Formula & Space group & Functional & Result \\
\hline
Hg2ZnS3 & P3m1 & r²SCAN & low-frequency dielectric constant 16.7 \\
NH4AgWS4 & I-4 & r2SCAN+rVV10 and r2SCAN & mean optical dielectric constant 5.03 \\
scandium sesquitelluride & C2/m & HSE06 + spin-orbit coupling & thermoelectric power of the undoped crystal along its lowest-resistivity direction at 300 K 28 μV/K; thermoelectric power of the undoped crystal along its lowest-resistivity direction at 600 K 8 μV/K; thermoelectric power of the undoped crystal along its lowest-resistivity direction at 900 K -3 μV/K; undoped Seebeck coefficient along the second-best conducting direction at 300 K 48 μV/K; undoped Seebeck coefficient along the second-best conducting direction at 600 K 11 μV/K; undoped Seebeck coefficient along the second-best conducting direction at 900 K 10 μV/K \\
ordered CdTe0.5Se0.5 & I-42d & r²SCAN & orientationally averaged static dielectric constant ε(0) 10.3; mean polar optical phonon energy 23 meV; average phonon energy ⟨ħω⟩ 14 meV \\